DFT results

[transition-state theory on optB88-vdW//r2SCAN+rVV10 (no better than guessing on published processes)] bare Pt(111) versus amorphous SiO2 with 4.1 OH per nm², initial uptake of bis(cyclopentadienyl)dihydridomolybdenum with no inhibitor, precursor at 10 Pa (remark: r2SCAN+rVV10 missed its lab check on sticking probabilities; first steps on ideal surfaces, not a film's selectivity; one patch of a glass that a learned potential made; the slab has a lower form; this approach missed its lab check on selectivity; uptake on Pt(111) may be too high; uptake on SiO2 may be too high): log10 of the uptake selectivity for Pt(111) over SiO2 (ratio of rates) at 350 °C = 3.4